{"compound": "OSb2Sr2Zn2", "space_group": "No. 194", "system": "neutral native Sr interstitial (Sr_i), 42-atom supercell", "method": "HSE06", "remark": "doubtful", "cell spin magnetic moment [μ_B]": 0.000}
{"compound": "Mg2Au3Bi", "space_group": "P4/mmm", "system": "(110) surface, 7.1 Å film", "method": "r²SCAN", "vacuum work function [eV]": 4.11}
{"compound": "Ta2MoO6", "space_group": "P42/mnm", "system": "(001) surface, 12.8 Å film", "method": "PBEsol", "computed bandgap energy [eV]": 0.00}
{"compound": "V3MnRe2Co3Pt3", "space_group": "P-1", "method": "MACE-MPA-0 (machine-learned potential)", "ΔHf [eV/atom]": -0.28}
{"compound": "O16Sn7Ti", "space_group": "No. 5", "method": "r²SCAN", "atomic volume [Å³ per atom]": 11.7}
{"compound": "rock-salt MgSe", "space_group": "Fm-3m", "system": "Ca substituting for Mg, 1 in 27", "method": "MS1", "remark": "doubtful: it includes the strain energy of another functional's geometry", "ΔE_sub [eV]": -1.38}
{"compound": "O6RbScSe2", "space_group": "No. 186", "system": "Cl-for-O substitution (Cl_O) (4-fold site), sublattice concentration 1/24", "method": "PBEsol", "cell spin magnetic moment [μ_B]": 1, "maximum site-projected spin moment [μ_B]": 0.173}
{"compound": "Ca2H6Ru", "space_group": "No. 225", "method": "LDA", "ΔHf [eV/atom]": -0.78}